Computed values

orthorhombic Hf3NbMn4 (Pmmm) was studied in MACE-MPA-0 (machine-learned potential), where its polycrystalline shear modulus in the Voigt-Reuss-Hill approximation equals 81.96 GPa, its polycrystalline Young's modulus (Hill) equals 208.5 GPa, its Poisson's ratio (Voigt–Reuss–Hill average) equals 0.272, its longitudinal acoustic velocity (polycrystalline average) equals 4.798 km/s, its transverse sound velocity vt of the polycrystalline aggregate equals 2.686 km/s and its Debye temperature from elastic constants equals 357.0 K.
Within MACE-MPA-0 (machine-learned potential), orthorhombic Co4PdNi (Amm2) is found to have a polycrystalline shear modulus in the Voigt-Reuss-Hill approximation of 83.47 GPa, a polycrystalline Young's modulus (Hill) of 218.4 GPa, a Poisson's ratio (Voigt–Reuss–Hill average) of 0.308, a longitudinal acoustic velocity (polycrystalline average) of 5.659 km/s, a transverse sound velocity vt of the polycrystalline aggregate of 2.978 km/s and a Debye temperature from elastic constants of 435.6 K.
Within r²SCAN, monoclinic CdHg4Se3Te2 (Cm) is found to have a polycrystalline shear modulus in the Voigt-Reuss-Hill approximation of 13.66 GPa, a polycrystalline Young's modulus (Hill) of 37.24 GPa, a Poisson's ratio (Voigt–Reuss–Hill average) of 0.363, a longitudinal acoustic velocity (polycrystalline average) of 2.936 km/s, a transverse sound velocity vt of the polycrystalline aggregate of 1.363 km/s and a Debye temperature from elastic constants of 144.3 K.
tetragonal HgBe4S5 (I-4) was studied in SevenNet-0 (machine-learned potential), where its polycrystalline shear modulus in the Voigt-Reuss-Hill approximation equals 38.05 GPa, its polycrystalline Young's modulus (Hill) equals 97.31 GPa, its C11 equals 116.7 GPa, its C12 equals 47.04 GPa, its C13 equals 55.21 GPa and its C33 equals 111.4 GPa.
tetragonal MgB2Te4 (I4/m) was studied in SevenNet-l3i5 (machine-learned potential), where its polycrystalline shear modulus in the Voigt-Reuss-Hill approximation equals 12.99 GPa, its polycrystalline Young's modulus (Hill) equals 33.40 GPa, its C11 equals 35.75 GPa, its C12 equals 13.68 GPa, its C13 equals 15.30 GPa and its C33 equals 93.09 GPa.
Within SevenNet-l3i5 (machine-learned potential), Ru3PtNi2 (P3m1) is found to have a polycrystalline shear modulus in the Voigt-Reuss-Hill approximation of 72.00 GPa, a polycrystalline Young's modulus (Hill) of 196.6 GPa, a C11 of 381.0 GPa, a C12 of 238.6 GPa, a C13 of 154.2 GPa and a C33 of 350.8 GPa.
rhombohedral PdNi3GeSi3 (R3) was studied in SevenNet-0 (machine-learned potential), where its polycrystalline shear modulus in the Voigt-Reuss-Hill approximation equals 18.13 GPa, its polycrystalline Young's modulus (Hill) equals 52.43 GPa, its C11 equals 192.6 GPa, its C12 equals 143.8 GPa, its C13 equals 145.5 GPa and its C33 equals 193.6 GPa.
tetragonal Pb3MgSe4 (I4/mmm) was studied in GFN1-xTB (tight binding), where its polycrystalline shear modulus in the Voigt-Reuss-Hill approximation equals 34.52 GPa, its polycrystalline Young's modulus (Hill) equals 90.82 GPa, its C11 equals 220.8 GPa, its C12 equals -9.05 GPa, its C13 equals 37.15 GPa and its C33 equals 166.6 GPa.
orthorhombic Al5PAs4 (Imm2) was studied in GFN1-xTB (tight binding), where its polycrystalline shear modulus in the Voigt-Reuss-Hill approximation equals 29.96 GPa, its polycrystalline Young's modulus (Hill) equals 78.30 GPa, its Poisson's ratio (Voigt–Reuss–Hill average) equals 0.307, its hardness (Vickers, empirical estimate) equals 4.523 GPa, its longitudinal acoustic velocity (polycrystalline average) equals 5.479 km/s and its transverse sound velocity vt of the polycrystalline aggregate equals 2.892 km/s.
Within MEAM (force field), orthorhombic MnNi3Co2 (Amm2) is found to have a polycrystalline shear modulus in the Voigt-Reuss-Hill approximation of 80.72 GPa, a polycrystalline Young's modulus (Hill) of 211.9 GPa, a Poisson's ratio (Voigt–Reuss–Hill average) of 0.312, a longitudinal acoustic velocity (polycrystalline average) of 5.861 km/s, a transverse sound velocity vt of the polycrystalline aggregate of 3.061 km/s and a Debye temperature from elastic constants of 455.6 K.
Within PET-OMat-S+D3(BJ) (machine-learned potential), trigonal Bi2Sb4SeTe8 (P3m1) is found to have a polycrystalline shear modulus in the Voigt-Reuss-Hill approximation of 17.65 GPa, a polycrystalline Young's modulus (Hill) of 45.02 GPa, a C11 of 60.17 GPa, a C12 of 17.31 GPa, a C13 of 26.08 GPa and a C33 of 42.31 GPa.
Na2HI (P4/mmm) was studied in PET-MAD-S 1.6+D3(BJ) (machine-learned potential), where its polycrystalline shear modulus in the Voigt-Reuss-Hill approximation equals 12.15 GPa, its polycrystalline Young's modulus (Hill) equals 30.44 GPa, its C11 equals 40.79 GPa, its C12 equals 15.21 GPa, its C13 equals 6.27 GPa and its C33 equals 47.68 GPa.
cubic Ca6SnSiNF (F-43m) was studied in PET-MAD-S 1.6 (machine-learned potential), where its polycrystalline shear modulus in the Voigt-Reuss-Hill approximation equals 40.78 GPa, its polycrystalline Young's modulus (Hill) equals 96.05 GPa, its C11 equals 97.08 GPa, its C12 equals 25.96 GPa, its C44 equals 44.68 GPa and its Poisson's ratio (Voigt–Reuss–Hill average) equals 0.178.
tetragonal MgPd5AlGa (I4mm) was studied in PET-OMat-S (machine-learned potential), where its polycrystalline shear modulus in the Voigt-Reuss-Hill approximation equals 49.81 GPa, its polycrystalline Young's modulus (Hill) equals 132.6 GPa, its C11 equals 188.2 GPa, its C12 equals 93.03 GPa, its C13 equals 114.0 GPa and its C33 equals 160.5 GPa.
Within MACE-MPA-0 (machine-learned potential), cubic BaCuZn3 (Pm-3m) is found to have a polycrystalline shear modulus in the Voigt-Reuss-Hill approximation of 20.19 GPa, a polycrystalline Young's modulus (Hill) of 51.74 GPa, a C11 of 97.47 GPa, a C12 of 10.41 GPa, a C44 of 11.38 GPa and a Poisson's ratio (Voigt–Reuss–Hill average) of 0.281.
FePd8Cu2 (C2/m) was studied in EAM (force field), where its polycrystalline shear modulus in the Voigt-Reuss-Hill approximation equals 50.97 GPa, its polycrystalline Young's modulus (Hill) equals 140.0 GPa, its Poisson's ratio (Voigt–Reuss–Hill average) equals 0.373, its longitudinal acoustic velocity (polycrystalline average) equals 4.760 km/s, its transverse sound velocity vt of the polycrystalline aggregate equals 2.140 km/s and its Debye temperature from elastic constants equals 297.9 K.
Within GFN1-xTB (tight binding), cubic ZrPd7 (Fm-3m) (at 3 GPa) is found to have a polycrystalline shear modulus in the Voigt-Reuss-Hill approximation of 41.54 GPa, a polycrystalline Young's modulus (Hill) of 114.2 GPa, a C11 of 187.2 GPa, a C12 of 135.2 GPa, a C44 of 56.85 GPa and a Poisson's ratio (Voigt–Reuss–Hill average) of 0.375.
rhombohedral Cd5Hg2Te7 (R3m) was studied in PET-OMat-S (machine-learned potential), where its polycrystalline shear modulus in the Voigt-Reuss-Hill approximation equals 13.01 GPa, its polycrystalline Young's modulus (Hill) equals 34.57 GPa, its C11 equals 55.03 GPa, its C12 equals 24.81 GPa, its C13 equals 21.06 GPa and its C33 equals 57.98 GPa.
Within r2SCAN+D3(BJ), rhombohedral Cu2TeBr6 (R-3) is found to have a polycrystalline shear modulus in the Voigt-Reuss-Hill approximation of 8.70 GPa, a polycrystalline Young's modulus (Hill) of 22.52 GPa, a C11 of 41.18 GPa, a C12 of 16.97 GPa and a C13 of 8.14 GPa.
TiCo4Cu (F-43m) was studied in MACE-MPA-0 (machine-learned potential), where its polycrystalline shear modulus in the Voigt-Reuss-Hill approximation equals 75.23 GPa, its polycrystalline Young's modulus (Hill) equals 199.9 GPa, its C11 equals 271.7 GPa, its C12 equals 155.3 GPa, its C44 equals 89.31 GPa and its Poisson's ratio (Voigt–Reuss–Hill average) equals 0.328.
La3Rh4Si4 (Immm) was studied in PET-OMAD-S (machine-learned potential), where its polycrystalline shear modulus in the Voigt-Reuss-Hill approximation equals 38.70 GPa, its polycrystalline Young's modulus (Hill) equals 105.1 GPa, its Poisson's ratio (Voigt–Reuss–Hill average) equals 0.357, its longitudinal acoustic velocity (polycrystalline average) equals 4.821 km/s, its transverse sound velocity vt of the polycrystalline aggregate equals 2.272 km/s and its Debye temperature from elastic constants equals 285.6 K.
FePt3Co12 (P4/mmm) was studied in MACE-MPA-0 (machine-learned potential), where its polycrystalline shear modulus in the Voigt-Reuss-Hill approximation equals 102.3 GPa, its polycrystalline Young's modulus (Hill) equals 262.4 GPa, its C11 equals 297.1 GPa, its C12 equals 151.7 GPa, its C13 equals 157.7 GPa and its C33 equals 280.9 GPa.
Pt2Ni3 (I4/mmm) was studied in EAM (force field), where its polycrystalline shear modulus in the Voigt-Reuss-Hill approximation equals 56.72 GPa, its polycrystalline Young's modulus (Hill) equals 155.3 GPa, its C11 equals 287.3 GPa, its C12 equals 141.7 GPa, its C13 equals 178.9 GPa and its C33 equals 211.8 GPa.
rhombohedral Pb4GeS2Se3 (R-3m) was studied in PET-OMat-S (machine-learned potential), where its polycrystalline shear modulus in the Voigt-Reuss-Hill approximation equals 26.02 GPa, its polycrystalline Young's modulus (Hill) equals 66.04 GPa, its C11 equals 78.97 GPa, its C12 equals 24.10 GPa, its C13 equals 38.03 GPa and its C33 equals 71.48 GPa.